[DFT-r2SCAN] InZnPt₆ (space group P4/mmm): CIELAB lightness L* = 86, a* coordinate in CIELAB color space = -7, yellowness (b*) = 6, CIELAB chroma C* = 9